Within DFT-PBEsol, ordered Mg<sub>0.25</sub>Zn<sub>0.75</sub>S<sub>0.75</sub>Te<sub>0.25</sub> (P3m1) is found to have a lowest ω<sub>opt</sub>(Γ) (< 0 if imaginary) of 24.74 cm⁻¹.